Calculations on VCo5 [#65] with MACE-MPA-0 (machine-learned potential) yield a bulk elastic modulus of 215 GPa.
With DFT (PBEsol), we obtain for SrCuCl4 [#140] (remark: not the ground state) a net magnetization of 0.17 Bohr magnetons per atom.